amorphous InGaZnO4 (cooled at 3 K/ps), Zn atom (with a share of the trapped electrons; neighbours O at 1.95, 1.96 and 2.10 Å; nearest metal In at 2.49 Å; 3.08 Å from the defect) at interstitial H (charge -1; as a hydroxyl; nearest metals Ga at 2.3 Å, Zn at 2.5 Å, Zn at 2.6 Å, In at 3.0 Å and Zn at 3.1 Å) by r²SCAN ΔSCF (remark: not checked against measurements; a learned potential made the glass; it may ionize in a larger cell; metals trap two of the electrons, and in HSE06 such forms are almost never as stable as charge +1; without the cell's charged background, about 0.2 eV higher per unit of positive charge) => core-level Zn 2p binding-energy shift (relative to its element's mean in the defect-free film) -0.06 eV